Computed values

compound & theory & Bader charge on the adsorbate (net) [e] & adsorption-induced work function shift Δφ for a surface area of 1.19 nm² per adsorbate [eV] & highest harmonic wavenumber of the adsorbate [1/cm] \\
\hline
CH2CCHC adsorbed on Ir(100) & rev-vdW-DF2 & -0.56 & -0.56 & 3027 \\